crystal	system	theory	remark	result
bare TiN(100) surface	MoF6 adsorbed on a full inhibitor layer of acetic acid (bound by AcOH → C2H3O2* + ½ H2; 5.6 per nm²), surface cell area 1.78 nm²	transition-state theory on optB88-vdW//r2SCAN+rVV10	not checked against measurements; each molecule is taken to wait as the bound ion; its electronic state is in doubt; the adsorbed precursor is ionized, so this holds only at about one per cell; with estimated vibrations	Arrhenius activation energy of molecular desorption (400 °C) 1.50 eV; log10 of the rate constant of molecular desorption in s⁻¹ (250 °C) 0.9; log10 of the rate constant of molecular desorption in s⁻¹ (400 °C) 4.1; log10 of the rate constant of molecular desorption in s⁻¹ (550 °C) 6.1
the aqueous cleavage of the Si-O bond of Si(CH3)2(OH)-OSiH3 (a cluster model of a low-k organosilicate) by H3PO4	3 further explicit waters, etchant at 1 mol/L, direct path with no adduct	LC-ωPBE-D3(BJ)/SMD//B3LYP-D4	this method missed its lab check	Gibbs energy barrier at 25 °C (largest rise from the reactants or any minimum reached first) 95.4 kJ/mol; log10 of the Eyring rate per bond in s⁻¹ (25 °C, 1 mol/L of etchant) -3.9
cation–anion codoped Pca2₁ Hf0.5Zr0.5O2 (Ga on 6.25% of cation sites, F on 3.12% of anion sites)	zero stress, one Hf15Zr15Ga2O62F2 SQS supercell, coherent switching, oxygen moving across the cation planes, Pbcm pathway	r2SCAN+rVV10	this method missed its lab check; real films switch at far lower fields	intrinsic coercive field from the path's steepest slope (forward) 12.7 MV/cm; intrinsic coercive field from the path's steepest slope (backward) 13.0 MV/cm
aqueous-phase silicon–germanium bond oxidation of Si(GeH3)(OH)2-GeH3 (a model cluster for SiGe) with H2O2 as the oxidizing agent and H3O⁺ present	3 additional explicit water molecules, 1 M preassociated etchant, stepwise oxidation	ωB97M-V/SMD//B3LYP-D4	this method missed its lab check	Gibbs energy of the reactant complex relative to the separated reactants (25 °C) 7.6 kJ/mol; Gibbs energy of the first transition state relative to the separated reactants (Si-O forms and 2 H transfers, 25 °C) 53.7 kJ/mol; Gibbs energy of the intermediate relative to the separated reactants (adduct, 25 °C) 48.7 kJ/mol; Gibbs energy of the second transition state relative to the separated reactants (Ge-O forms, Si-Ge breaks, O-O breaks and H transfer, 25 °C) 79.9 kJ/mol; Gibbs energy of the product complex relative to the separated reactants (25 °C) -467.7 kJ/mol